Computed values

formula  symmetry  case  method  remark  result
Sc2BO  Cmcm  (150) surface  r2SCAN meta-GGA  -  work function 3.7 eV
trigonal Tl4Zr2Sc2C3  P-3m1, no. 164  -  r2SCAN meta-GGA  -  computed band gap 0.0 eV
orthorhombic SnInS2Cl  Pnma, no. 62  -  derived from HSE06, and from the study of doping limits (r²SCAN+rVV10, against HSE06's band edges)  -  span between the two doping limits 0.22 eV
CoB  Pnma  -  r2SCAN meta-GGA  -  formation energy -0.3 eV/atom
Sc3Hf2TiC4  P-3m1  -  r2SCAN meta-GGA  -  volume 15 Å³/atom
Ta3SbO9  Pnma  -  r2SCAN meta-GGA  -  volume 12 Å³/atom
Pt3Sn5  I4/m  -  r2SCAN meta-GGA  -  shear modulus 12 GPa; Young's modulus 35 GPa
trigonal Fe3Ca3SbSi2O14  P321, no. 150  -  r²SCAN+U  the magnetic order is undecided  largest atomic moment 3.84 μB; magnetisation 0.20 T; lead of parallel spins over the best other order -18 meV per magnetic atom
tetragonal ThScLuCsTe2  P4mm, no. 99  -  r2SCAN meta-GGA  -  bulk modulus 40 GPa
(10-12) hexagonal Bi2Tl surface  P6/mmm, no. 191  -  r²SCAN+rVV10  -  surface energy 0.5 J/m2
(001) tetragonal PtNiGe surface  P4/nmm, no. 129  spin-paired calculation  r2SCAN meta-GGA  -  surface energy 1.4 J/m2
orthorhombic VK2SbSe2S3  Pnma, no. 62  -  r²SCAN+rVV10  -  bulk modulus 16 GPa
Bi2In4S9  P21/m  (101) surface  HSE06, as a correction to r²SCAN+rVV10  -  ionisation energy by HSE06 5.64 eV; electron affinity by HSE06 at the most stable face 3.11 eV
orthorhombic Zr2ScN3  Pnma, no. 62  H interstitial defect  r2SCAN meta-GGA  -  binding energy of one added H atom -1.49 eV; volume that one added H atom takes up 2.9 Å³; change of the cell's net moment with one H atom added 0.00 μB
tetragonal VPdCuO6  P4_2nm, no. 102  -  r2SCAN meta-GGA  -  volume 10 Å³/atom
(20-1) monoclinic PdBa2H4 surface  P2_1/m, no. 11  -  r²SCAN+rVV10  -  surface energy 0.5 J/m2
AlN  Fm-3m  -  r²SCAN+rVV10  -  net magnetic moment 0.0 μB/atom
CuPt-ordered Ga0.5Al0.5As  -  -  r²SCAN+rVV10  -  density 4.52 g/cm³; energy above competing phases 3 meV/atom; cohesive energy 3.75 eV/atom
B4As3P  I-42m  -  r2SCAN meta-GGA  -  density 4.72 g/cm³; energy above competing phases 29 meV/atom; cohesive energy 4.77 eV/atom
hexagonal WSi2  P6222  (0001) surface  RPBE  on (0001), nearest to Si and W  barrier to splitting gaseous N2 in RPBE 0.79 eV
monoclinic Al4Sb2Te2Se  Cc, no. 9  Mg atom occupying an Al lattice site  r²SCAN+rVV10, against HSE06's band edges  -  Mg's acceptor level above the valence-band top 0.43 eV; defect's deepest level, from the nearer band edge 0.43 eV
(131) monoclinic AlTa5C6 surface  C2/m, no. 12  -  r2SCAN meta-GGA  -  surface energy 1.7 J/m2
monoclinic Zr2Ba3S7  C2, no. 5  -  r²SCAN+rVV10  -  density 4.27 g/cm³; energy above competing phases 37 meV/atom; cohesive energy 5.52 eV/atom
(11-20) rhombohedral ZnHf surface  R-3m, no. 166  -  r2SCAN meta-GGA  -  work function 4.4 eV
monoclinic Ru2Tm3La2  C2/c, no. 15  -  DFT (PBEsol)  4f levels left out  computed band gap 0.0 eV
(001) tetragonal InLiSe2 surface  P-4m2, no. 115  -  r²SCAN+rVV10  -  ionization energy 5.0 eV
monoclinic TaCsS3  P2_1, no. 4  -  r²SCAN+rVV10  -  formation energy -1.4 eV/atom
ZrTaCo4  F-43m  interstitial H  r2SCAN meta-GGA  -  binding energy of one added H atom -0.14 eV; volume that one added H atom takes up 3.5 Å³
trigonal HfEu2N3  P-3m1, no. 164  -  r2SCAN meta-GGA  the magnetic order is undecided  largest atomic moment 6.34 μB; magnetisation 1.75 T; size of the spin polarisation at Fermi level 98 %; lead of parallel spins over the best other order 1 meV per magnetic atom
Hf3TiN2  Amm2  (013) surface  r2SCAN meta-GGA  -  surface energy 2.2 J/m2
orthorhombic InSc3Cu4Ba6O10S4  Amm2, no. 38  -  r2SCAN meta-GGA  -  density 5.71 g/cm³; energy above competing phases 26 meV/atom; cohesive energy 5.41 eV/atom
rhombohedral Zn8Cd7EuTe8Se8  R3m, no. 160  -  r²SCAN+rVV10  -  density 5.60 g/cm³; energy above competing phases 71 meV/atom; cohesive energy 2.79 eV/atom